Calculated properties

Compound, Symmetry, System, Theory, Remark, Result
AgCu2, P-3m1, -, SG4, -, energy of formation 0.11 eV per atom
ScPdNi4 intermetallic, "F-43m, no. 216", -, DFT (PBEsol), -, density of states within about 0.4 eV of the Fermi level 1.285 states/eV per atom
TaMo2, I4/mmm, "Pb substituting for Mo, 1 in 18", DFT (PBEsol), -, density of states within about 0.4 eV of the Fermi level 0.590 states/eV per atom
MnPdNi4, P4mm, -, MS-B86bl, -, net moment 1.16 μB per atom
CoNiGe (cobalt nickel germanide), "P-62m, no. 189", "(10-10) facet, t_film = 5.7 Å", r2SCAN+rVV10, doubtful: it includes the strain energy of another functional's geometry, surface energy 1.87 J/m²
ZrTa2Ge6 (zirconium tantalum germanide), "C222, no. 21", -, PET-MAD-S 1.6 (machine-learned potential), -, bulk modulus 128 GPa
Sc2Rh5ZnB2 (scandium rhodium zinc boride), "P4/mbm, no. 127", "substitutional selenium on the boron site (Se_B), 1 of 8 replaced", SOGGA11, doubtful: it includes the strain energy of another functional's geometry, substitution energy 1.13 eV
Pd6Ge2As(10-10) slab, "P-62m, no. 189", t_film = 11.9 Å, HSE03, -, density of states within about 0.2 eV of the Fermi level 0.230 states/eV per atom
PbCdSn2Se4 (lead cadmium tin selenide), "Pm, no. 6", "neutral missing tin atom (v_Sn) (site 2 of 2), vs. pure elements, 32 atoms/cell", MACE-MPA-0 (machine-learned potential), doubtful: it includes the strain energy of another functional's geometry, defect formation energy 0.63 eV
TaFeAs, P-62m, -, r2SCAN meta-GGA, doubtful: it relaxed to a cell whose proportions differ from the given one's by over 8%, net moment 0.78 μB per atom
Mo2NbVSe8 (molybdenum niobium vanadium selenide), "Pmm2, no. 25", -, r2SCAN+D3(BJ), -, Poisson's ratio (Hill average) 0.243
MgCdZn2O4 (magnesium cadmium zinc oxide), "Amm2, no. 38", "substitutional nickel on the zinc site (Ni_Zn), 1 of 8 replaced", r2SCAN meta-GGA, -, lattice constant a 3.306 Å; lattice constant b 7.873 Å; lattice constant c 8.270 Å; mean distance from the doped site to its 4 nearest neighbours 1.981 Å; change in volume per atom -0.289 %